Simulation summary

Task: estimate the DFT-PBEsol result for Hf3Si3N8 (R3).
Answer: V/N 11.5 Å^3/atom